{"formula": "SnIrO4", "sg": "I4_1md", "xc": "r²SCAN+rVV10", "computed band gap [eV]": 0.0}
{"formula": "Mn11Pb2As6", "sg": "P4mm", "xc": "DFT-r2SCAN", "volume [Å3/atom]": 18}
{"formula": "(311)-oriented Mg2NiRh5B2 surface", "sg": "P4/mbm", "xc": "DFT-r2SCAN", "workfunction [eV]": 4.4}
{"formula": "HfTi2N4", "sg": "C2/c", "xc": "DFT-r2SCAN", "E_form [eV/atom]": -1.6}
{"formula": "FrHgSb", "sg": "P63/mmc", "case": "(11-24) surface", "xc": "r²SCAN+rVV10", "ionization energy [eV]": 3.6}
{"formula": "LaAg3Sb2", "sg": "P-3m1", "xc": "PET-MAD, harmonic, on a structure that the potential relaxed and DFT didn't", "MLIP-predicted lowest ω_opt(Γ) (< 0 if imaginary) [cm^-1]": 55, "maximum phonon frequency at Γ from a machine-learned interatomic potential (no NAC) [cm^-1]": 141, "phonon ω_min over cell-doubling q (ML potential, < 0 if imaginary) [cm^-1]": 6, "MLIP minimum phonon frequency ω_min (negative if imaginary, otherwise 0) [cm^-1]": 0, "highest phonon frequency from a machine-learned interatomic potential [cm^-1]": 154, "average phonon frequency from a machine-learning interatomic potential [cm^-1]": 86}
{"formula": "Ta2VO7", "sg": "P21", "xc": "r²SCAN+U+rVV10", "density [g/cm³]": 7.74, "signed distance to the hull of all other phases (positive above) [meV per atom]": 31}
{"formula": "MnN", "sg": "P6_3/mmc", "xc": "DFT-r2SCAN", "volume [Å3/atom]": 9}
{"formula": "LuMgTiH7", "sg": "C2221", "xc": "r²SCAN+rVV10", "density [g/cm³]": 5.20, "signed distance to the hull of all other phases (positive above) [meV per atom]": 199, "cohesive energy [eV/atom]": 3.11, "density of states at the Fermi level [per eV per atom]": 0.04}
{"formula": "Bi2B9SeS8", "sg": "P-3m1", "xc": "r²SCAN+rVV10", "shear modulus G [GPa]": 27, "Young's modulus (Y) [GPa]": 66}
{"formula": "Ba3RuO5", "sg": "C2/m", "xc": "DFT-r2SCAN", "density [g/cm³]": 6.57, "signed distance to the hull of all other phases (positive above) [meV per atom]": -5, "cohesive energy [eV/atom]": 5.36, "density of states at the Fermi level [per eV per atom]": 0.13}
{"formula": "rock-salt CrS", "xc": "DFT-r2SCAN", "max. atomic moment [μB]": 3.46, "magnetisation μ_0M [T]": 0.00, "Fermi-level spin polarization magnitude [%]": 0.00, "E(lowest non-FM order) − E(FM) [meV per magnetic atom]": -72, "experimental value": "CrS (C2/c): ordered moment = 3.4 μB (for Cr, 77 K)"}
{"formula": "Mn2FeS3", "sg": "P4/nmm", "case": "double counting: fixed, bands: pbesol, kelvin: 600", "xc": "PBEsol+DMFT at 600 K with a fixed double counting", "magnetic-ion share of the DMFT DOS at the gap edge where that share is smaller (0 if gapless or if a wide band sets the gap) [%]": 0.00, "mean persistent Mn moment (DMFT) [μB]": 4.46}
{"formula": "KCo3Ru4O12", "sg": "Im-3", "case": "(310) surface", "xc": "DFT-r2SCAN", "E_surf [J m-2]": 1.6}
{"formula": "(11-20)-oriented MnFe surface", "sg": "R-3m", "xc": "DFT-r2SCAN", "E_surf [J m-2]": 1.9}
{"formula": "Na4CdOF4", "sg": "I4/mmm", "xc": "DFT-r2SCAN", "net spin moment [μB/atom]": 0.0}
{"formula": "ScZnIn", "sg": "F-43m", "xc": "DFT-r2SCAN", "relative energy of the ZrBeSi-type structure [meV per atom]": -25}
{"formula": "LiFeAsO4", "sg": "I-4", "xc": "r²SCAN+U", "density [g/cm³]": 3.62}
{"formula": "(10-12)-oriented Ca5Cr3O13 surface", "sg": "P6_3/m", "xc": "DFT-r2SCAN", "workfunction [eV]": 4.6}
{"formula": "Ra4BaThMo2O12", "sg": "P-1", "xc": "DFT-HSE06", "density [g/cm³]": 8.18, "signed distance to the hull of all other phases (positive above) [meV per atom]": 18}
{"formula": "SrZrO3", "sg": "Imma", "xc": "diffusion Monte Carlo on cohesion (with LDA's fixed nodes)", "DMC atomization energy per atom [eV/atom]": 6.74}
{"formula": "BaLaMnF7", "sg": "P212121", "xc": "r²SCAN+U", "net spin moment [μB/atom]": 0.0}
{"formula": "Tl7InO12", "sg": "R-3", "xc": "DFT-r2SCAN", "net spin moment [μB/atom]": 0.0}
{"formula": "Na4WSe4S", "sg": "P212121", "xc": "DFT-r2SCAN", "volume [Å3/atom]": 27}
{"formula": "Mn2Fe4O9", "sg": "C2/c", "xc": "r²SCAN+U", "density [g/cm³]": 5.20, "signed distance to the hull of all other phases (positive above) [meV per atom]": 25}
{"formula": "(311)-oriented La2HfO5 surface", "sg": "C2/c", "xc": "DFT-r2SCAN", "E_surf [J m-2]": 1.1}
{"formula": "Sr3VSb3", "sg": "Cmce", "xc": "DFT-HSE06", "volume [Å3/atom]": 35}
{"formula": "MgNiH4", "sg": "I4/mcm", "xc": "DFT-r2SCAN", "net spin moment [μB/atom]": 0.0}
{"formula": "BaHgGe2O6", "sg": "P-1", "xc": "DFT-r2SCAN", "E_form [eV/atom]": -1.9}
{"formula": "BaC2", "sg": "Cmmm", "xc": "DFT-r2SCAN", "E_form [eV/atom]": 0.0, "experimental value": "BaC2 (I4/mmm): formation enthalpy = -18 kcal/mol (298 K)"}
{"formula": "Zn2AuInO4", "sg": "R3m", "xc": "DFT-r2SCAN", "computed band gap [eV]": 0.3}
{"formula": "VSb2O6", "sg": "P-31m", "case": "start: HSE06", "xc": "DFT (HSE06)", "HSE06 band gap before the G0W0 quasiparticle correction [eV]": 1.25}